Within DFT-PBE, Nb₄CN₃ (space group Fmm2) is found to have a density of states within about 0.4 eV of the Fermi level of 0.349 states/eV per atom. Within DFT (LDA), B_C in Si₄CGe₃ (space group P1) (1/4 substitution) is found to have a density of states within about 0.4 eV of the Fermi level of 0.106 states/eV per atom. V_Pt[0] in TiPtSe₄ (space group P3̄m1) (24 atoms/cell) was studied in rev-vdW-DF2, where its density of states within about 0.4 eV of the Fermi level equals 0.451 states/eV per atom. Si substituting for C in Hf5C2N3 (space group R-3m) (16.7% Si) was studied in optB88-vdW, where its density of states within about 0.4 eV of the Fermi level equals 0.255 states/eV per atom. Co_Mn in MnB₂ (space group P6/mmm) (1/8 substitution) was studied in DFT-PBE, where its density of states within about 0.4 eV of the Fermi level equals 0.304 states/eV per atom, its spin polarisation near the Fermi level equals 28.67 %, its net spin moment of the cell equals 2.01 μB and its largest spin moment on one atom equals 2.482 μB. Within DFT (r2SCAN), VReS₄ (space group P6̄m2) is found to have a density of states within about 0.4 eV of the Fermi level of 0.704 states/eV per atom. TaW₂ZrSeS₇ (space group Pm) was studied in PBE+D3(BJ), where its density of states within about 0.4 eV of the Fermi level equals 0.486 states/eV per atom and its energy of mixing from TaW2ZrS8 and TaW2ZrSe8 in the Pmm2 structure equals 4.960 meV/atom. A neutral Zn vacancy in Zn2La (space group Fd-3m) (24-atom cell) was studied in DFT-PBEsol, where its density of states within about 0.4 eV of the Fermi level equals 0.690 states/eV per atom. Within DFT (r2SCAN), Si3C (space group P-4m2) (under +1.2% of biaxial strain in the (001) plane) is found to have a density of states within about 0.4 eV of the Fermi level of 0.095 states/eV per atom. V_W[0] in TaWSe₄ (space group P6̄m2) (24 atoms/cell) was studied in r2SCAN+rVV10 (remark: doubtful), where its density of states within about 0.4 eV of the Fermi level equals 0.667 states/eV per atom. Ba₂MgInSi₂ (space group Pmm2) was studied in DFT-PBEsol, where its density of states within about 0.4 eV of the Fermi level equals 0.489 states/eV per atom. Within DFT-PBEsol, Nb_Zr in HfZr₂N₃ (space group P3̄m1) (1/8 substitution) is found to have a density of states within about 0.4 eV of the Fermi level of 0.334 states/eV per atom. SnGeSi (space group P3m1) was studied in LAK, where its density of states within about 0.4 eV of the Fermi level equals 0.028 states/eV per atom. V_In[0] in Li₂IrIn (space group F4̄3m) (32 atoms/cell) was studied in DFT-PBEsol, where its density of states within about 0.4 eV of the Fermi level equals 0.325 states/eV per atom. Within DFT-PBEsol, Hf_Ti in Ti₂NbAl₉ (space group C2/m) (1/6 substitution) is found to have a density of states within about 0.4 eV of the Fermi level of 0.340 states/eV per atom. Within DFT (LDA), a 2D slab of TaMo₃S₈ (remark: doubtful) is found to have a density of states within about 0.4 eV of the Fermi level of 0.296 states/eV per atom. Al_Ge (next to 1 Mo, 5 Si and 4 W) in W₂MoGe₂Si₄ (space group Cm) (1/6 substitution) was studied in WC, where its density of states within about 0.4 eV of the Fermi level equals 0.190 states/eV per atom. CuAl2-type Zr₂Ni was studied in DFT-PBE, where its density of states within about 0.4 eV of the Fermi level equals 1.169 states/eV per atom. V_C[0] in Si₂CGe (space group P3m1) (36 atoms/cell) was studied in DFT-PBEsol, where its density of states within about 0.4 eV of the Fermi level equals 0.197 states/eV per atom. Within DFT-PBEsol, LiGaTe₂ (space group R3m) is found to have a density of states within about 0.4 eV of the Fermi level of 0.102 states/eV per atom. Within DFT-PBE, V_Cr[0] in HfNbCrN₃ (space group P3m1) (24 atoms/cell) is found to have a density of states within about 0.4 eV of the Fermi level of 0.275 states/eV per atom. Within DFT (LDA), ZrTiInN (space group P6̄m2) is found to have a density of states within about 0.4 eV of the Fermi level of 0.507 states/eV per atom. Within DFT-PBEsol, Au_Ag in 3C-Ag (1/27 substitution) (remark: doubtful) is found to have a density of states within about 0.4 eV of the Fermi level of 0.266 states/eV per atom. Within DFT-PBE, Se_Te (site 4 of 5) in Zr₃STe₅ (space group P3m1) (1/20 substitution) is found to have a density of states within about 0.4 eV of the Fermi level of 0.300 states/eV per atom. Within DFT-PBE, ZnCdO₂ (space group P4/mmm) is found to have a density of states within about 0.4 eV of the Fermi level of 0.043 states/eV per atom, a shear modulus (Hill average) of 49.62 GPa, a Young's modulus (Hill average) of 133.2 GPa, an energy of mixing from CdO and ZnO in the Fm-3m structure of 101.7 meV/atom, a Poisson's ratio (Hill average) of 0.343 and a longitudinal speed of sound in a polycrystal of 5.375 km/s. Within DFT-PBE, V_Ag[0] in Ti₆AgAu (space group Fm3̄m) (32 atoms/cell) is found to have a density of states within about 0.4 eV of the Fermi level of 1.653 states/eV per atom. W3Mo2Si10 (space group C2/m) was studied in DFT (r2SCAN), where its density of states within about 0.4 eV of the Fermi level equals 0.095 states/eV per atom. Zn_Al in YIrAl (space group Imma) (25% Zn-doped) was studied in DFT-PBE, where its density of states within about 0.4 eV of the Fermi level equals 0.608 states/eV per atom. Within DFT-PBE, a sheet of Hf2ZrSn3Se12 is found to have a density of states within about 0.4 eV of the Fermi level of 0.220 states/eV per atom and an energy of mixing from HfSnSe4 and ZrSnSe4 as such sheets of 0.026 meV/atom. Within DFT-PBEsol, Ta_Nb (next to 6 N) in Nb₃CN₂ (space group P6̄m2) (1/12 substitution) is found to have a density of states within about 0.4 eV of the Fermi level of 0.388 states/eV per atom. Within optB88-vdW, In4Ga4Sb3AsBi4 (space group R3m) is found to have a density of states within about 0.4 eV of the Fermi level of 0.129 states/eV per atom. Pt2NiTe3 (space group C2/m) was studied in PW91, where its density of states within about 0.4 eV of the Fermi level equals 0.500 states/eV per atom.